Simulation summary

formula	system	functional	remark	result
amorphous SiO$_2$ after drying, with 1.4 free OH/nm² and exposed, strained Si centers	C atom (bonded to H, 2 C and Hf; one of 8 alike) of intact adsorbed Hf(MeCp)2Me(OMe), 0.69 nm⁻² coverage	r2SCAN ΔSCF on r2SCAN+rVV10 geometries	its lab check passed, but had no case like this; one small patch, and a learned potential made the glass; the surface is metastable, as it has a lower form	C 1s core-level binding energy (CLBE, from the surface's pre-adsorption vacuum level, aligned to one measured peak) 289.72 eV
bare RuAl(110) surface	C atom (bonded to H, 2 C and Hf) of intact adsorbed HfCp(NMe2)3, 1.00 nm⁻² coverage	PBEsol ΔSCF on r2SCAN+rVV10 geometries	its lab check passed, but had no case like this; partly dissociated, with a bond stretched by over 18%; at best metastable, as a reacted form is lower	C 1s XPS peak position on a Fermi-referenced binding-energy scale calibrated with one measured line 283.69 eV
a-Al$_2$O$_3$ (7.2 OH/nm²)	C atom (in C12H33HfN4; bonded to 2 H, N and C; C-N 1.46 Å, C-C 1.53 Å; one of 3 alike) of reacted Hf(NEtMe)4 (turned into C12H33HfN4 (with H from the slab, on O)), 0.45 nm⁻² coverage	PBEsol ΔSCF on r2SCAN+rVV10 geometries	its lab check passed, but had no case like this; one small patch, and a learned potential made the glass; the surface is metastable, as it has a lower form; other products may be lower	C 1s core-level binding energy (CLBE, from the surface's pre-adsorption vacuum level, aligned to one measured peak) 290.77 eV
gaseous N,N'-dimethylacetamidine (HMe-amd)	C atom (bonded to 3 H and N; the higher in binding energy of 2 such), isolated molecule	PBEsol ΔSCF on r2SCAN+rVV10 geometries	-	C 1s CEBE (vs. vacuum, calibrated to one measured line) 291.41 eV; C 1s binding energy shift relative to C bonded to 4 H in gas-phase CH$_4$ 0.57 eV